rhombohedral ordered Ga0.8Al0.2P0.4As0.6 (space group R3m, No. 160) by DFT (LDA) => theoretical smallest direct gap 0.814 eV
AlIn3Ge2S2 (space group C2) by hybrid DFT (HSE06) => theoretical smallest direct gap 1.039 eV
LiLa2CuO2Se2 (space group P-4m2) by hybrid DFT (HSE06) => theoretical smallest direct gap 3.084 eV
orthorhombic PbMg3SeTe3 (space group Pmm2, No. 25) by HISS => theoretical smallest direct gap 2.569 eV
TlScF6 (space group R-3), +1.2% uniaxial strain along [0001] by TM => theoretical smallest direct gap 4.010 eV
tetragonal ordered CuIn0.5Ga0.5S2 (space group I-4, No. 82) by DFT (LDA) => theoretical smallest direct gap 0.349 eV
PbZrP2O8 (space group P-3m1), on the lattice of BaZrP2O8 by r2SCANh+SOC => theoretical smallest direct gap 4.475 eV
orthorhombic CsPbI3 (caesium lead iodide) (space group Cmcm, No. 63) by WC => theoretical smallest direct gap 2.346 eV
monoclinic AgGaSe2O8 (space group C2/m, No. 12), -1% (001) biaxial strain by hybrid DFT (HSE06) => theoretical smallest direct gap 3.441 eV
tetragonal NaAlS2 (space group I-42d, No. 122), using the AgAlS2 cell parameters by TASK => theoretical smallest direct gap 5.785 eV
tetragonal BeZn3Te4 (space group I-42m, No. 121) by hybrid DFT (HSE06) => theoretical smallest direct gap 2.716 eV
Ga3AlP4 (space group Amm2), on the lattice of Ga3AlAs4 by hybrid DFT (HSE06) => theoretical smallest direct gap 1.950 eV
rhombohedral ordered In0.6Al0.4As0.2Sb0.8 (space group R3m, No. 160), under an applied pressure of 0.5 GPa by HSE12 => theoretical smallest direct gap 0.568 eV
rhombohedral PdPbCl6 (space group R-3m, No. 166) by DD-r2SCANH => theoretical smallest direct gap 2.251 eV
tetragonal ordered MgS0.5Te0.5 (space group I-42d, No. 122), under an applied pressure of 1 GPa by hybrid DFT (HSE06) => theoretical smallest direct gap 3.447 eV
orthorhombic Cu2SiO3 (space group Cmc2_1, No. 36), -0.8% (100) biaxial strain by CAM-B3LYP => theoretical smallest direct gap 6.087 eV